DFT results

[r2SCAN on HSE06 geometries] 4H-SiC (space group P63mc), Ti_Si–C_Si, 4H polytype, charge -1, spin 1/2, on the quasi-cubic site of Si and the quasi-cubic site of Si, about C1 symmetry, nucleus: Si with 4 C at 1.83 to 1.90 Å, 3.15 Å from the atom with the most spin (remark: rough, as it's sensitive to the k-mesh; the isotropic part lacks core polarization): isotropic HFCC of ²⁹Si = -42.2 MHz, anisotropic ²⁹Si hyperfine constant b (A∥ = a + 2b) = -1.13 MHz